Simulation summary

Formula  System  Method  Remark  Result
gaseous CCl3Br  name: bromotrichloromethane  r2SCAN-D4//ωB97X-D3(BJ)  this method's mean absolute error is over its lab check's limit  ionization energy without geometry relaxation 10.35 eV
gaseous RhCp(C2H4)2  name: (cyclopentadienyl)bis(ethylene)rhodium  B2GP-PLYP-D3(BJ)//ωB97X-D3(BJ)  not checked against measurements  ionization energy without geometry relaxation 7.39 eV; adiabatic IE 7.02 eV
gaseous Al(Me-amd)  name: (N,N'-dimethylacetamidinato)aluminium  r2SCAN-D4//ωB97X-D3(BJ)  not checked against measurements  ionization energy without geometry relaxation 6.64 eV; adiabatic IE 6.33 eV
gaseous BaF  name: barium monofluoride  ωB97M-V//ωB97X-D3(BJ)  not checked against measurements  ionization energy without geometry relaxation 4.68 eV; adiabatic IE 4.65 eV; EA_v 0.76 eV; electron affinity E(optimized neutral) − E(optimized anion) 0.79 eV; vertical photodetachment energy of the anion 0.80 eV